Simulation summary

compound & symmetry & method & magnetic moment [μB per atom] \\
\hline
ZrMoI₂Br₄ & C2/m & r2SCAN+U & 0.25 \\